HSE06 run on rock-salt HfC (space group Fm-3m, no. 225), +1.5% uniaxial strain along [110], other dimensions held (remark: without LO-TO splitting) finished: highest-frequency Γ mode without LO–TO splitting = 424 cm⁻¹